- Hf(NEtMe)4 adsorbed on bare rutile SnO2(110), molecularly adsorbed at 0.58 per nm²: r²SCAN+rVV10 (remark: partly dissociated, with a bond stretched by over 18%; at best metastable, as a reacted form is lower in r2SCAN+rVV10) shortest bond from adsorbate Hf to surface O 2.10 Å, shortest bond from adsorbate N to surface Sn 2.25 Å, largest change in hafnium-nitrogen bond length on adsorption 0.465 Å, largest change in carbon-hydrogen bond length on adsorption 0.097 Å, largest change in carbon-nitrogen bond length on adsorption -0.056 Å